Relaxed structures from a DFT study of Ca on Ga's site next to interstitial F in GaN (P63mc)

They can include metastable forms and reference structures, such as a clean host or a free molecule. Learned potentials proposed many of the starting structures, and made any amorphous part.

A periodic cell (CaFGa149N150, charge -2), relaxed in DD-r2SCAN (18.4% exact exchange):
301
Lattice="15.8551 0 0 -7.9275 13.7309 0 0 0 15.4707" pbc="T T T"
Ga 3.176 1.779 0.031
Ga 9.514 1.83 -0.001
Ga 1.61 4.579 0.012
Ga 11.102 4.575 -0.001
Ga -3.179 7.323 -0.001
Ga 3.182 7.3 0.012
Ga 6.389 7.344 0.031
Ga 9.523 7.324 0.005
Ga -1.589 10.076 -0.001
Ga -3.167 12.807 0.005
Ga 0.003 12.813 -0.001
Ga 6.343 12.815 0.004
Ga -0.04 7.346 0.059
N -0.002 1.823 1.946
N 6.345 1.826 1.946
N 9.515 1.829 1.945
N 12.683 1.829 1.944
N -1.586 4.578 1.945
N 7.933 4.576 1.946
N 11.099 4.576 1.946
N -3.182 7.325 1.948
N -4.758 10.07 1.946
N -1.593 10.077 1.948
N 1.584 10.068 1.945
N 4.762 10.074 1.946
N 7.933 10.074 1.947
N -6.343 12.808 1.947
N 0.001 12.815 1.946
N 3.171 12.817 1.944
N 6.344 12.814 1.949
N 3.175 1.799 1.979
N 1.586 4.547 1.982
N 4.762 4.574 1.953
N -0.047 7.35 2.011
N 3.198 7.337 1.982
N 6.371 7.335 1.979
N 9.519 7.326 1.951
N -3.171 12.809 1.951
Ga 1.581 6.41 2.52
Ga 1.581 0.907 2.584
Ga 4.763 0.907 2.586
Ga 7.929 0.915 2.575
Ga 11.099 0.915 2.577
Ga 14.27 0.915 2.574
Ga 3.176 3.649 2.574
Ga 0.002 3.657 2.581
Ga 6.342 3.662 2.57
Ga 9.514 3.66 2.575
Ga 12.687 3.662 2.571
Ga -1.601 6.407 2.596
Ga 4.77 6.41 2.574
Ga 7.938 6.406 2.586
Ga 11.097 6.407 2.579
Ga -3.173 9.155 2.577
Ga -0.008 9.168 2.596
Ga 3.176 9.154 2.581
Ga 6.347 9.161 2.584
Ga 9.513 9.155 2.581
Ga -4.758 11.899 2.581
Ga -1.586 11.901 2.579
Ga 1.587 11.897 2.571
Ga 4.757 11.9 2.574
Ga 7.929 11.899 2.581
N 1.581 0.908 4.526
N 4.762 0.91 4.528
N 7.931 0.914 4.52
N 11.098 0.915 4.522
N 14.266 0.913 4.52
N -0.007 3.656 4.527
N 3.175 3.655 4.525
N 6.351 3.656 4.517
N 9.516 3.659 4.52
N 12.679 3.658 4.516
N -1.598 6.405 4.537
N 1.582 6.409 4.5
N 4.764 6.408 4.525
N 7.935 6.405 4.528
N 11.095 6.406 4.524
N -3.175 9.156 4.522
N -0.004 9.165 4.537
N 3.172 9.162 4.527
N 6.346 9.161 4.526
N 9.512 9.155 4.527
N -4.758 11.9 4.527
N -1.586 11.903 4.524
N 1.586 11.906 4.516
N 4.756 11.904 4.52
N 7.928 11.9 4.527
Ga 3.171 1.827 5.149
Ga -1.591 4.573 5.15
Ga 1.586 4.585 5.139
Ga 4.761 4.574 5.141
Ga 0.005 7.32 5.144
Ga 3.164 7.318 5.139
Ga 6.345 7.325 5.149
Ga 1.586 10.076 5.15
Ga -0.002 1.827 5.153
Ga 6.345 1.829 5.154
Ga 9.514 1.83 5.155
Ga 12.684 1.83 5.154
Ga 7.93 4.575 5.154
Ga 11.099 4.576 5.155
Ga -3.177 7.326 5.158
Ga 9.513 7.323 5.161
Ga -4.758 10.07 5.161
Ga -1.591 10.073 5.158
Ga 4.759 10.072 5.153
Ga 7.927 10.07 5.164
Ga -6.343 12.815 5.164
Ga -3.171 12.815 5.161
Ga 0.001 12.816 5.155
Ga 3.171 12.816 5.154
Ga 6.341 12.816 5.157
N -0.002 1.821 7.09
N 3.17 1.821 7.088
N 6.344 1.825 7.093
N 9.514 1.83 7.099
N 12.682 1.83 7.098
N -1.598 4.573 7.083
N 1.582 4.581 7.089
N 4.767 4.571 7.076
N 7.934 4.578 7.093
N 11.097 4.577 7.098
N -3.183 7.33 7.096
N -0.003 7.325 7.094
N 3.166 7.323 7.089
N 6.35 7.328 7.088
N 9.511 7.325 7.102
N -4.76 10.071 7.104
N -1.597 10.076 7.096
N 1.582 10.082 7.083
N 4.764 10.076 7.09
N 7.927 10.071 7.106
N -6.344 12.814 7.106
N -3.174 12.815 7.102
N -0.001 12.816 7.098
N 3.171 12.817 7.098
N 6.342 12.815 7.099
Ga 1.586 0.919 7.739
Ga 4.755 0.918 7.736
Ga 7.927 0.915 7.736
Ga 11.099 0.915 7.736
Ga 14.269 0.915 7.736
Ga -0.01 3.658 7.707
Ga 3.177 3.659 7.707
Ga 6.348 3.658 7.723
Ga 9.513 3.662 7.736
Ga 12.682 3.661 7.736
Ga -1.596 6.404 7.713
Ga 4.762 6.403 7.707
Ga 7.924 6.408 7.736
Ga 11.094 6.408 7.738
Ga -3.174 9.155 7.74
Ga -0.002 9.164 7.713
Ga 3.169 9.164 7.707
Ga 6.339 9.151 7.739
Ga 9.511 9.154 7.741
Ga -4.758 11.902 7.741
Ga -1.588 11.903 7.738
Ga 1.585 11.902 7.736
Ga 4.756 11.9 7.736
Ga 7.926 11.901 7.741
Ga 1.582 6.409 7.753
N -0.036 3.643 9.626
N 3.193 3.649 9.627
N -1.62 6.397 9.639
N 4.779 6.395 9.627
N -0.008 9.189 9.639
N 3.169 9.194 9.626
N 1.586 0.919 9.68
N 4.758 0.916 9.674
N 7.931 0.913 9.677
N 11.098 0.915 9.678
N 14.264 0.911 9.674
N 6.366 3.647 9.652
N 9.517 3.659 9.677
N 12.676 3.658 9.677
N 1.574 6.414 9.709
N 7.927 6.405 9.674
N 11.087 6.406 9.676
N -3.176 9.157 9.681
N 6.338 9.152 9.68
N 9.51 9.154 9.682
N -4.759 11.902 9.682
N -1.59 11.911 9.676
N 1.584 11.909 9.677
N 4.757 11.907 9.674
N 7.926 11.901 9.683
Ga -0.005 1.834 10.318
Ga 3.174 1.844 10.328
Ga 6.343 1.83 10.313
Ga 9.513 1.83 10.313
Ga 12.685 1.83 10.315
Ga 1.578 4.519 10.272
Ga -1.585 4.579 10.304
Ga 4.771 4.568 10.285
Ga 7.928 4.576 10.313
Ga 11.097 4.577 10.315
Ga -3.181 7.321 10.318
Ga 6.332 7.313 10.328
Ga 9.504 7.321 10.318
Ga -0.058 7.357 10.277
Ga 3.217 7.358 10.272
Ga -4.761 10.072 10.32
Ga -1.589 10.078 10.318
Ga 1.584 10.067 10.304
Ga 4.751 10.071 10.318
Ga 7.92 10.067 10.32
Ga -6.344 12.822 10.32
Ga -3.174 12.824 10.318
Ga -0.001 12.816 10.315
Ga 3.171 12.815 10.315
Ga 6.339 12.817 10.317
N 1.546 4.262 12.11
N -0.305 7.499 12.135
N 3.424 7.515 12.11
N 4.838 4.53 12.187
N -0.036 1.766 12.256
N 3.197 1.788 12.261
N 6.36 1.81 12.256
N 9.517 1.828 12.257
N 12.678 1.829 12.26
N -1.598 4.582 12.251
N 7.955 4.572 12.256
N 11.097 4.573 12.26
N -3.251 7.33 12.255
N 6.391 7.322 12.261
N 9.504 7.326 12.258
N -4.769 10.076 12.261
N -1.632 10.134 12.255
N 1.575 10.078 12.251
N 4.795 10.133 12.256
N 7.93 10.073 12.26
N -6.344 12.811 12.26
N -3.178 12.821 12.258
N 0.002 12.818 12.26
N 3.169 12.822 12.26
N 6.342 12.815 12.258
Ca 1.532 6.438 12.796
Ga 1.592 0.923 12.887
Ga 4.763 0.913 12.899
Ga 7.935 0.912 12.894
Ga 11.096 0.916 12.893
Ga 14.256 0.898 12.899
Ga -0.012 3.607 12.867
Ga 3.178 3.666 12.897
Ga 6.361 3.65 12.875
Ga 9.52 3.657 12.894
Ga 12.686 3.664 12.89
Ga -1.651 6.434 12.878
Ga 4.756 6.399 12.897
Ga 7.932 6.403 12.899
Ga 11.067 6.404 12.896
Ga 6.339 9.145 12.887
Ga -3.18 9.159 12.883
Ga -0.055 9.197 12.878
Ga 3.212 9.191 12.867
Ga 9.507 9.153 12.891
Ga -4.759 11.905 12.891
Ga -1.598 11.929 12.896
Ga 1.584 11.897 12.89
Ga 4.765 11.921 12.899
Ga 7.926 11.901 12.89
F 3.16 5.498 13.637
N 1.58 0.894 14.84
N 4.772 0.89 14.847
N 7.933 0.913 14.84
N 11.099 0.915 14.839
N 14.265 0.911 14.845
N 0.001 3.655 14.83
N 6.35 3.657 14.831
N 9.518 3.658 14.84
N 12.686 3.661 14.838
N -1.608 6.413 14.836
N 7.957 6.407 14.847
N 11.095 6.403 14.842
N -3.175 9.156 14.837
N -0.016 9.17 14.836
N 3.177 9.156 14.83
N 6.357 9.169 14.84
N 9.516 9.154 14.84
N -4.756 11.897 14.84
N -1.584 11.905 14.842
N 1.587 11.898 14.838
N 4.758 11.905 14.845
N 7.926 11.901 14.837
N 3.182 3.553 14.911
N 4.856 6.452 14.911
N 1.522 6.444 15.139
Ga 0.006 1.834 15.465
Ga 6.34 1.833 15.466
Ga 12.686 1.832 15.468
Ga -1.57 4.583 15.46
Ga 4.743 4.585 15.455
Ga 7.925 4.577 15.466
Ga -4.756 10.069 15.469
Ga 1.588 10.053 15.46
Ga 4.757 10.062 15.465
Ga 7.931 10.076 15.469
Ga -6.346 12.809 15.469
Ga 3.171 12.813 15.468

A periodic cell (CaFGa149N150, charge -1, net moment 1 μB), relaxed in r2SCAN:
301
Lattice="15.919 0 0 -7.9595 13.7863 0 0 0 15.5531" pbc="T T T"
Ga 0.002 1.827 0.004
Ga 9.556 1.837 0.002
Ga 12.734 1.822 0.003
Ga 3.178 1.851 0.004
Ga -1.586 4.531 0.031
Ga 1.598 4.574 0.004
Ga 11.133 4.551 0.003
Ga 6.366 7.348 -0.001
Ga 1.701 10.123 0.026
Ga 4.816 10.117 0.008
Ga 7.93 10.122 0.011
Ga -6.373 12.888 0.002
Ga 3.189 12.872 0
Ga 6.369 12.872 0.003
Ga -4.919 10.182 0.065
N 6.369 1.839 1.949
N 0 1.832 1.958
N 3.181 1.84 1.958
N 9.555 1.836 1.957
N 12.736 1.83 1.958
N -1.592 4.57 1.983
N 1.593 4.588 1.96
N 4.776 4.594 1.953
N 7.96 4.593 1.952
N 11.142 4.585 1.958
N -3.19 7.345 1.951
N 0.006 7.345 1.957
N 3.187 7.353 1.952
N 6.369 7.353 1.954
N 9.551 7.353 1.952
N -4.797 10.125 1.991
N 1.619 10.119 1.982
N 4.79 10.113 1.962
N 7.956 10.113 1.961
N -6.369 12.871 1.957
N -3.185 12.873 1.953
N 0.002 12.867 1.952
N 3.19 12.869 1.956
N 6.37 12.868 1.957
N -1.598 10.099 2.125
Ga 1.592 0.921 2.597
Ga 4.777 0.92 2.59
Ga 7.959 0.913 2.587
Ga 11.144 0.916 2.595
Ga 14.328 0.918 2.598
Ga 0.005 3.668 2.604
Ga 3.185 3.677 2.595
Ga 6.367 3.674 2.588
Ga 9.548 3.671 2.594
Ga 12.732 3.665 2.603
Ga -1.586 6.428 2.581
Ga 1.594 6.432 2.59
Ga 4.774 6.433 2.589
Ga 7.958 6.43 2.59
Ga 11.14 6.426 2.594
Ga -3.186 9.188 2.623
Ga 0.006 9.193 2.602
Ga 3.195 9.19 2.602
Ga 6.369 9.188 2.601
Ga 9.54 9.186 2.61
Ga -1.591 11.938 2.604
Ga 4.777 11.95 2.597
Ga -4.772 11.966 2.609
Ga 1.592 11.952 2.596
Ga 7.961 11.952 2.598
N 1.591 0.921 4.55
N 4.773 0.925 4.544
N 7.96 0.923 4.543
N 11.144 0.919 4.548
N 3.185 3.677 4.548
N 6.367 3.678 4.543
N 9.548 3.675 4.546
N -1.593 6.432 4.542
N 1.597 6.429 4.546
N 4.777 6.432 4.544
N 7.957 6.431 4.543
N 11.138 6.427 4.546
N 4.778 11.949 4.55
N 7.959 11.949 4.55
N 14.327 0.919 4.551
N 0.003 3.672 4.554
N 12.732 3.671 4.553
N -3.206 9.179 4.576
N 0.019 9.182 4.567
N 3.194 9.189 4.554
N 6.369 9.189 4.551
N 9.543 9.189 4.556
N -4.778 11.953 4.558
N -1.593 11.968 4.568
N 1.593 11.952 4.552
Ga -0.001 1.838 5.191
Ga 3.184 1.84 5.185
Ga 6.368 1.839 5.18
Ga 9.55 1.837 5.183
Ga 12.734 1.835 5.19
Ga -1.592 4.595 5.18
Ga 1.593 4.595 5.186
Ga 4.776 4.596 5.184
Ga 7.957 4.594 5.183
Ga 11.14 4.59 5.184
Ga -3.187 7.345 5.189
Ga 0.003 7.35 5.184
Ga 9.548 7.349 5.183
Ga 3.185 7.351 5.184
Ga 6.366 7.35 5.185
Ga -4.783 10.111 5.193
Ga -1.59 10.109 5.156
Ga 1.597 10.11 5.187
Ga 4.778 10.111 5.189
Ga 7.955 10.112 5.19
Ga -6.37 12.871 5.189
Ga -3.182 12.875 5.19
Ga 0.001 12.872 5.187
Ga 3.183 12.867 5.186
Ga 6.367 12.868 5.189
N -0.002 1.838 7.142
N 3.18 1.841 7.137
N 6.366 1.842 7.132
N 9.552 1.838 7.135
N 12.735 1.837 7.141
N -1.594 4.59 7.131
N 1.591 4.594 7.137
N 4.775 4.597 7.136
N 7.957 4.595 7.135
N 11.14 4.589 7.133
N -3.188 7.346 7.139
N 0.001 7.349 7.135
N 3.185 7.352 7.135
N 6.365 7.353 7.137
N 9.544 7.351 7.131
N -4.784 10.113 7.142
N -1.594 10.112 7.122
N 1.596 10.112 7.139
N 4.777 10.112 7.14
N 7.955 10.113 7.14
N -6.375 12.872 7.138
N -3.19 12.876 7.137
N 0.004 12.874 7.136
N 3.187 12.87 7.137
N 6.366 12.869 7.141
Ga 1.59 0.922 7.779
Ga 4.774 0.925 7.774
Ga 7.958 0.922 7.773
Ga 11.142 0.919 7.778
Ga 14.326 0.92 7.781
Ga -0.003 3.678 7.778
Ga 3.182 3.679 7.777
Ga 6.365 3.677 7.776
Ga 9.549 3.675 7.775
Ga 12.735 3.677 7.776
Ga -1.59 6.429 7.767
Ga 1.593 6.434 7.774
Ga 4.773 6.434 7.778
Ga 7.956 6.432 7.777
Ga 11.135 6.428 7.765
Ga -3.181 9.193 7.765
Ga -0.004 9.193 7.767
Ga 3.183 9.191 7.776
Ga 6.365 9.191 7.779
Ga 9.546 9.189 7.772
Ga 4.774 11.949 7.779
Ga -4.78 11.954 7.769
Ga -1.593 11.951 7.759
Ga 1.593 11.95 7.772
Ga 7.957 11.95 7.78
N 1.589 0.923 9.73
N 4.772 0.932 9.721
N 7.958 0.929 9.721
N 11.143 0.92 9.729
N 14.326 0.92 9.732
N -0.003 3.678 9.729
N 3.182 3.68 9.727
N 6.364 3.679 9.728
N 9.546 3.674 9.725
N 12.735 3.676 9.728
N -1.591 6.426 9.709
N 1.598 6.432 9.718
N 4.773 6.435 9.729
N 7.953 6.432 9.728
N 11.122 6.421 9.706
N -3.187 9.192 9.717
N -0.003 9.194 9.717
N 3.186 9.19 9.723
N 6.365 9.191 9.729
N 9.54 9.187 9.719
N 4.776 11.95 9.73
N -4.784 11.958 9.714
N -1.595 11.969 9.704
N 1.595 11.953 9.717
N 7.957 11.95 9.73
Ga -3.195 7.333 10.326
Ga -4.786 10.117 10.338
Ga -0.003 1.843 10.371
Ga 3.181 1.844 10.368
Ga 6.366 1.84 10.368
Ga 9.549 1.838 10.367
Ga 12.734 1.84 10.371
Ga -1.594 4.601 10.378
Ga 1.589 4.599 10.369
Ga 4.772 4.597 10.369
Ga 7.957 4.595 10.368
Ga 11.139 4.59 10.363
Ga -0.001 7.35 10.356
Ga 3.18 7.356 10.371
Ga 6.363 7.353 10.369
Ga 9.546 7.351 10.363
Ga -1.591 10.133 10.357
Ga 1.591 10.113 10.359
Ga 4.772 10.111 10.369
Ga 7.955 10.111 10.366
Ga -6.37 12.871 10.369
Ga -3.19 12.877 10.35
Ga 0.004 12.874 10.352
Ga 3.181 12.867 10.371
Ga 6.365 12.868 10.372
N -3.233 7.291 12.246
N -0.003 1.839 12.322
N 3.176 1.847 12.317
N 6.366 1.841 12.32
N 9.554 1.838 12.317
N 12.736 1.836 12.322
N -1.595 4.594 12.327
N 1.592 4.587 12.318
N 4.774 4.597 12.321
N 7.956 4.594 12.32
N 11.134 4.572 12.313
N 0.02 7.321 12.282
N 3.188 7.356 12.322
N 6.364 7.353 12.321
N 9.536 7.352 12.318
N -4.813 10.128 12.278
N 1.614 10.124 12.294
N 4.781 10.114 12.318
N 7.951 10.114 12.317
N -1.603 10.185 12.286
N -6.375 12.873 12.322
N -3.213 12.898 12.292
N 0.024 12.891 12.292
N 3.189 12.87 12.321
N 6.368 12.869 12.323
Ga 11.124 6.41 12.938
Ga -3.228 9.146 12.858
Ga 9.544 9.194 12.948
Ga -4.776 11.951 12.948
Ga -1.595 12.014 12.926
Ga 1.59 0.925 12.958
Ga 4.767 0.93 12.96
Ga 7.963 0.923 12.962
Ga 11.143 0.918 12.96
Ga 14.327 0.92 12.961
Ga -0.005 3.681 12.964
Ga 3.18 3.679 12.962
Ga 6.364 3.676 12.96
Ga 9.546 3.668 12.959
Ga 12.737 3.675 12.963
Ga 1.593 6.429 12.956
Ga 4.772 6.436 12.963
Ga 7.951 6.432 12.96
Ga -1.599 6.458 12.987
Ga 0.026 9.17 12.968
Ga 3.184 9.198 12.967
Ga 6.365 9.192 12.956
Ga 1.59 11.945 12.958
Ga 4.775 11.948 12.962
Ga 7.958 11.95 12.96
F -1.691 8.405 13.92
N -3.702 8.996 14.816
N -1.595 12.154 14.829
N 1.591 0.925 14.912
N 11.147 0.918 14.913
N 14.33 0.915 14.915
N 4.755 0.962 14.911
N 7.977 0.95 14.912
N 0.01 3.649 14.919
N 12.729 3.647 14.919
N 3.189 3.674 14.913
N 6.366 3.679 14.912
N 9.541 3.664 14.912
N 1.629 6.381 14.909
N 4.784 6.428 14.915
N 7.951 6.426 14.913
N 11.094 6.363 14.898
N 0.35 9.092 14.877
N 3.282 9.19 14.915
N 6.384 9.184 14.91
N 9.489 9.181 14.908
N -4.785 11.972 14.913
N 1.61 11.962 14.915
N 4.787 11.953 14.917
N 7.96 11.953 14.917
N -1.587 6.323 14.978
Ca -1.646 10.001 15.422
Ga 6.37 1.839 15.544
Ga 7.957 4.589 15.55
Ga -3.228 7.238 15.548
Ga 0.048 7.326 15.539
Ga 9.542 7.338 15.548
Ga 3.188 7.355 15.544
Ga -3.174 12.91 15.543
Ga 0 12.886 15.539
Ga 4.775 4.594 15.55

A periodic cell (CaFGa149N150, charge -2), relaxed in r2SCAN:
301
Lattice="15.919 0 0 -7.9595 13.7863 0 0 0 15.5531" pbc="T T T"
Ga 3.188 1.786 0.033
Ga 9.552 1.837 0
Ga 1.616 4.598 0.012
Ga 11.146 4.593 -0.001
Ga 3.193 7.33 0.012
Ga -3.192 7.352 0
Ga 6.414 7.375 0.033
Ga 9.56 7.353 0.006
Ga -4.776 10.11 -0.001
Ga -1.596 10.116 0
Ga 7.962 10.116 -0.001
Ga -6.372 12.861 -0.001
Ga -3.18 12.859 0.006
Ga 0.002 12.865 -0.001
Ga 6.368 12.867 0.004
Ga -0.041 7.376 0.061
N -0.002 1.831 1.955
N 3.187 1.807 1.989
N 6.369 1.834 1.955
N 9.553 1.837 1.954
N 12.733 1.837 1.953
N -1.592 4.597 1.954
N 1.592 4.566 1.991
N 4.78 4.593 1.962
N 7.963 4.595 1.955
N 11.143 4.595 1.955
N -3.195 7.355 1.957
N -0.047 7.379 2.021
N 3.209 7.366 1.991
N 6.396 7.365 1.989
N 9.556 7.356 1.961
N -4.778 10.111 1.956
N -1.6 10.118 1.957
N 1.59 10.109 1.954
N 4.78 10.115 1.955
N 7.964 10.114 1.956
N -6.369 12.86 1.956
N -3.185 12.861 1.961
N 0 12.867 1.955
N 3.183 12.869 1.953
N 6.369 12.866 1.958
Ga 1.587 6.436 2.536
Ga 1.587 0.911 2.599
Ga 4.782 0.91 2.601
Ga 7.96 0.919 2.59
Ga 11.143 0.918 2.591
Ga 14.327 0.919 2.589
Ga 0.001 3.672 2.596
Ga 3.188 3.664 2.59
Ga 6.366 3.677 2.585
Ga 9.551 3.675 2.59
Ga 12.738 3.677 2.585
Ga -1.608 6.433 2.611
Ga 4.788 6.436 2.59
Ga 7.97 6.432 2.601
Ga 11.141 6.433 2.594
Ga -3.186 9.192 2.591
Ga -0.008 9.205 2.611
Ga 3.188 9.191 2.596
Ga 6.372 9.198 2.599
Ga 9.551 9.192 2.595
Ga -4.778 11.947 2.595
Ga -1.593 11.95 2.594
Ga 1.592 11.945 2.585
Ga 4.776 11.948 2.589
Ga 7.96 11.947 2.596
N 1.587 0.912 4.55
N 7.962 0.918 4.543
N 11.142 0.919 4.544
N 14.323 0.917 4.543
N 3.187 3.67 4.549
N 6.375 3.671 4.54
N 9.553 3.674 4.543
N 12.729 3.673 4.539
N 1.588 6.435 4.524
N 4.782 6.433 4.549
N 11.14 6.432 4.547
N -3.189 9.193 4.545
N 6.371 9.198 4.55
N 9.55 9.192 4.55
N -4.778 11.948 4.55
N 7.959 11.948 4.55
N -1.593 11.951 4.547
N 1.592 11.954 4.539
N 4.775 11.952 4.543
N 4.781 0.914 4.551
N -0.007 3.671 4.551
N -1.604 6.431 4.561
N 7.966 6.431 4.551
N -0.005 9.202 4.561
N 3.184 9.199 4.551
Ga -0.002 1.835 5.182
Ga 3.183 1.835 5.178
Ga 6.37 1.837 5.182
Ga 9.551 1.838 5.183
Ga 12.734 1.838 5.182
Ga -1.598 4.591 5.178
Ga 1.592 4.604 5.169
Ga 4.779 4.593 5.17
Ga 7.961 4.594 5.182
Ga 11.143 4.594 5.183
Ga 0.005 7.35 5.174
Ga 3.176 7.348 5.169
Ga -3.191 7.355 5.187
Ga 6.37 7.354 5.178
Ga 9.551 7.353 5.19
Ga -4.778 10.111 5.189
Ga -1.598 10.114 5.187
Ga 1.592 10.117 5.178
Ga 4.777 10.113 5.182
Ga 7.959 10.111 5.192
Ga -6.37 12.866 5.192
Ga -3.185 12.867 5.19
Ga 0 12.868 5.183
Ga 3.183 12.867 5.182
Ga 6.366 12.868 5.185
N -0.003 1.828 7.127
N 3.182 1.829 7.125
N 6.369 1.832 7.13
N 9.551 1.838 7.136
N 12.733 1.837 7.134
N -1.605 4.592 7.12
N 1.588 4.599 7.127
N 4.785 4.589 7.114
N 7.965 4.596 7.13
N 11.141 4.595 7.135
N -3.197 7.359 7.133
N -0.004 7.354 7.131
N 3.178 7.353 7.127
N 6.374 7.358 7.125
N 9.549 7.355 7.139
N -4.78 10.112 7.141
N -1.604 10.117 7.133
N 1.588 10.122 7.12
N 4.783 10.116 7.127
N 7.959 10.112 7.143
N -6.37 12.866 7.143
N -3.187 12.867 7.139
N -0.002 12.868 7.135
N 3.183 12.869 7.134
N 6.367 12.867 7.136
Ga 1.592 0.923 7.781
Ga 4.773 0.922 7.778
Ga 7.958 0.919 7.778
Ga 11.143 0.919 7.778
Ga 14.326 0.919 7.778
Ga -0.011 3.672 7.75
Ga 3.189 3.674 7.751
Ga 6.373 3.673 7.765
Ga 9.551 3.677 7.778
Ga 12.733 3.676 7.778
Ga -1.603 6.43 7.756
Ga 1.588 6.435 7.796
Ga 4.78 6.429 7.751
Ga 7.955 6.434 7.778
Ga 11.139 6.434 7.78
Ga -3.188 9.193 7.783
Ga -0.003 9.201 7.756
Ga 3.181 9.201 7.75
Ga 6.364 9.189 7.781
Ga 9.548 9.191 7.783
Ga -4.778 11.95 7.783
Ga 1.591 11.95 7.778
Ga 4.775 11.948 7.778
Ga 7.957 11.949 7.783
Ga -1.595 11.951 7.78
N 1.591 0.923 9.73
N 4.777 0.92 9.725
N 7.963 0.917 9.727
N 11.142 0.919 9.728
N 14.321 0.915 9.725
N -0.037 3.658 9.677
N 3.205 3.664 9.679
N 6.391 3.662 9.702
N 9.554 3.674 9.727
N 12.726 3.673 9.728
N -1.627 6.423 9.69
N 4.797 6.42 9.679
N 7.959 6.431 9.725
N 11.131 6.432 9.727
N -3.189 9.193 9.732
N -0.009 9.226 9.69
N 3.181 9.231 9.678
N 6.363 9.189 9.73
N 9.547 9.191 9.733
N 7.957 11.949 9.733
N -4.779 11.95 9.733
N -1.597 11.959 9.727
N 1.59 11.957 9.728
N 4.775 11.955 9.725
N 1.58 6.44 9.761
Ga 1.584 4.538 10.329
Ga 4.79 4.586 10.341
Ga -0.059 7.386 10.334
Ga 3.229 7.388 10.329
Ga -0.005 1.841 10.374
Ga 6.369 1.838 10.369
Ga 9.551 1.838 10.368
Ga 12.735 1.838 10.37
Ga 3.186 1.851 10.383
Ga -1.592 4.597 10.359
Ga 7.96 4.594 10.369
Ga 11.141 4.596 10.371
Ga 6.357 7.343 10.383
Ga -3.194 7.351 10.373
Ga 9.542 7.351 10.373
Ga -4.781 10.112 10.375
Ga -1.596 10.119 10.373
Ga 1.59 10.108 10.359
Ga 4.77 10.112 10.374
Ga 7.952 10.108 10.376
Ga -6.37 12.874 10.376
Ga -3.187 12.875 10.373
Ga -0.002 12.868 10.371
Ga 3.183 12.867 10.37
Ga 6.364 12.869 10.372
N 1.552 4.283 12.176
N -0.306 7.529 12.199
N 3.434 7.543 12.176
N -0.036 1.774 12.32
N 3.209 1.795 12.325
N 6.384 1.817 12.32
N 9.554 1.836 12.321
N 12.728 1.836 12.324
N 4.856 4.548 12.251
N -1.605 4.6 12.315
N 7.986 4.591 12.32
N 11.141 4.592 12.324
N -3.264 7.36 12.32
N 6.417 7.352 12.325
N 9.542 7.356 12.322
N -4.789 10.117 12.325
N 1.58 10.118 12.315
N 7.961 10.114 12.325
N -1.638 10.175 12.32
N 4.813 10.173 12.32
N -6.371 12.863 12.325
N -3.192 12.873 12.322
N 0.002 12.87 12.324
N 3.181 12.873 12.324
N 6.367 12.867 12.322
Ga -0.012 3.623 12.936
Ga 6.386 3.665 12.943
Ga -1.657 6.46 12.948
Ca 1.536 6.465 12.866
Ga -0.056 9.233 12.948
Ga 3.224 9.227 12.936
Ga 1.597 0.926 12.957
Ga 4.781 0.916 12.968
Ga 7.966 0.915 12.963
Ga 11.14 0.92 12.962
Ga 14.313 0.901 12.968
Ga 3.19 3.679 12.966
Ga 9.557 3.672 12.963
Ga 12.737 3.679 12.959
Ga 4.776 6.426 12.966
Ga 7.964 6.43 12.968
Ga 11.111 6.43 12.965
Ga -3.194 9.196 12.953
Ga 6.364 9.182 12.957
Ga 9.545 9.19 12.961
Ga 1.59 11.945 12.959
Ga 7.958 11.949 12.959
Ga -4.779 11.953 12.961
Ga -1.605 11.977 12.965
Ga 4.783 11.968 12.968
F 3.172 5.521 13.714
N 1.585 0.898 14.918
N 4.79 0.894 14.924
N 7.964 0.917 14.918
N 11.143 0.919 14.916
N 14.322 0.915 14.923
N 0.001 3.671 14.907
N 6.374 3.672 14.908
N 9.555 3.673 14.918
N 12.737 3.676 14.916
N -1.615 6.439 14.914
N 7.988 6.433 14.924
N 11.139 6.429 14.92
N -3.188 9.193 14.914
N -0.017 9.207 14.914
N 3.189 9.192 14.907
N 6.382 9.206 14.918
N 9.553 9.191 14.918
N -4.776 11.945 14.918
N 1.593 11.946 14.916
N 7.957 11.949 14.915
N -1.591 11.953 14.92
N 4.776 11.953 14.923
N 3.194 3.566 14.989
N 4.876 6.48 14.989
N 1.526 6.471 15.214
Ga 0.006 1.841 15.548
Ga 6.365 1.84 15.549
Ga -1.578 4.601 15.543
Ga 4.761 4.603 15.538
Ga 7.956 4.596 15.549
Ga 1.593 10.094 15.543
Ga 4.775 10.102 15.548
Ga 12.736 1.84 15.551
Ga 3.183 12.865 15.551
